Calculated properties

Sc11Nb3O24 (space group P1)
functional: DFT (r2SCAN)
average ħω_LO: 77 meV

Li2SnSe3 (space group Cc)
functional: r2SCAN+rVV10 and r2SCAN
average ħω_LO: 30 meV

KErO2 (space group R-3m)
functional: DFT (r2SCAN)
average ħω_LO: 63 meV

gamma-lithium metaborate
functional: DFT (r2SCAN)
average ħω_LO: 118 meV

ullmannite-type BiIrSe
functional: DFT (r2SCAN)
average ħω_LO: 19 meV

ordered MgTe0.25Se0.75 (space group R3m)
functional: r2SCAN+rVV10 and r2SCAN
average ħω_LO: 41 meV

ordered Mg0.5Cd0.5Te (space group Pmc21)
functional: r2SCAN+rVV10 and r2SCAN
average ħω_LO: 25 meV

Ca2MgSbAs (space group Cmc21)
functional: r2SCAN+rVV10 and r2SCAN
average ħω_LO: 28 meV

La2ZrO5 (space group Pnma)
functional: DFT (r2SCAN)
average ħω_LO: 64 meV

Y3NbO7 (space group C2221)
functional: DFT (r2SCAN)
average ħω_LO: 73 meV

Ba2Hf3Se8 (space group C2/m)
functional: r2SCAN+rVV10 and r2SCAN
average ħω_LO: 23 meV

Hf2(CN2)N2 (space group P-3m1)
functional: DFT (r2SCAN)
average ħω_LO: 65 meV

aluminium orthovanadate (AlVO4) (space group C2/m)
functional: DFT (r2SCAN)
average ħω_LO: 87 meV

Ba2Ag2TeSeF2 (space group P4mm)
functional: DFT (r2SCAN)
average ħω_LO: 24 meV

Nd2AlO3N (space group I4mm)
functional: DFT (r2SCAN)
average ħω_LO: 68 meV

KLaTe2 (space group R-3m)
functional: r2SCAN+rVV10 and r2SCAN
average ħω_LO: 20 meV